DFT results

According to vdW-DF-C09, Cl substituting for Se in AgZn2GaSe4 (I-42m) (1 in 16) has a calculated widest gap near the Fermi level of 0.642 eV and a calculated gap between filled and empty levels of 0.000 eV.